With rVV10, we obtain for C6H4ClNO2 (P1) (at 6 GPa) (remark: without LO-TO splitting) an ω_max(Γ) of 3189 cm⁻¹.

Calculations on La2Ni3Pt (R-3m) with GGA-PBEsol (remark: without LO-TO splitting) yield an ω_max(Γ) of 229 cm⁻¹.

Calculations on Ca2SiTe4 (P21/m) with HSE yield a calculated direct gap Eg,dir of 1.227 eV.

Calculations on IrTi (Pm-3m) (under an applied pressure of 4 GPa) with HSE yield a calculated band gap of 0.00 eV. When IrTi (phase not stated) at ambient pressure is measured, the band gap is 0 eV (a metal, no gap).

Calculations on BiSSn (C2/m) (under an applied pressure of 6 GPa) with r²SCAN yield a DOS near EF (about ±0.2 eV) of 0.203 states/eV per atom.

Calculations on Pb3S2Te2Zn (P3m1) with evGW0@PBEsol yield a calculated band gap of 1.44 eV.

With GW (G0W0 from r2SCAN), we obtain for Ag2HgSSnTe3 (Cm) (-0.8% isotropic strain within the (010) plane) (remark: doubtful) a calculated direct gap Eg,dir of 0.285 eV.

With r²SCAN, we obtain for BaI6SrTl2 (R3) (uniaxial strain ∥ [0001]: +4.5%) an average electron effective mass of 1.04 m_e.